{"compound": "PdCo2Sn4", "space_group": "C2/m", "method": "MACE-MPA-0 (machine-learned potential)", "lowest optical phonon at the zone centre (negative if imaginary) [cm⁻¹]": 80.09}
{"compound": "Au2CuIn", "space_group": "I-4m2", "method": "PET-OMAD-S (machine-learned potential)", "lowest optical phonon at the zone centre (negative if imaginary) [cm⁻¹]": 71.89}